compound, symmetry, case, method, remark, result
Sc3InS6, R3, -, DFT (LDA), -, computed maximum gap around the Fermi energy 1.295 eV; computed gap between the highest occupied and lowest unoccupied levels 1.295 eV
Fe4Ge, -, "(110) film, film thickness ~9 Å", DFT-HSE06, -, computed Eg 0.00 eV
La2Cu2O5, Pbam, "selenium replacing copper, 1 out of 8", N12, doubtful: this method may have relaxed the cell to another structure than the given one, "near-Fermi-level density of states (DOS, window half-width ≈ 0.4 eV) 0.208 states/eV per atom"
Na2AgCl3, I4/mmm, "(1 0 0) slab, 7.8-Å-thick slab", LAK, -, VBM depth below vacuum 5.56 eV
YZr5In6, Immm, "(0 0 1) slab, 13.4-Å-thick slab", DFT-PBEsol, -, computed Eg 0.00 eV
Nb2VS6, Cm, -, rVV10, -, "near-Fermi-level density of states (DOS, window half-width ≈ 0.4 eV) 0.486 states/eV per atom; spin polarization near the Fermi level -28.78 %; VRH shear modulus G 25.28 GPa; Young's modulus (Voigt–Reuss–Hill average) 64.83 GPa; max. Γ phonon freq. (computed cell) 372.3 1/cm; largest local spin magnetic moment μ_spin 1.073 Bohr magnetons"
CdZn6S7, R3m, "iodine replacing sulfur (site 4 of 7), 1 out of 21", DFT-r2SCAN, -, energy of substitution 2.91 eV
nickel(II) orthosilicate spinel, -, "copper replacing silicon, 1 out of 4", DFT-PBEsol, -, net spin magnetic moment per cell 13 Bohr magnetons; largest local spin magnetic moment μ_spin 1.460 Bohr magnetons
ordered Ta0.5Nb0.5C, P-1, "neutral interstitial hydrogen atom, 32 atoms/cell", r2SCAN+SOC, -, "near-Fermi-level density of states (DOS, window half-width ≈ 0.4 eV) 0.301 states/eV per atom"
CoPtSe4, -, "neutral Se-on-Co antisite in a sheet, 36-atom cell", rev-vdW-DF2, -, work function Φ 5.54 eV
MgRh6Si4, P-6m2, "neutral vacancy on the rhodium sublattice (4-fold site), 33 atoms/cell", optB86b-vdW, -, "near-Fermi-level density of states (DOS, window half-width ≈ 0.4 eV) 0.364 states/eV per atom"
LaYS3, P21/m, "(001) surface, 15.6 Å film", DFT-PBEsol, -, surface formation energy 0.71 J/m^2